Formula; Symmetry; Theory; Calculated bandgap [eV]
Cs2EuMgSb2; No. 115; DFT-HSE06; 1.54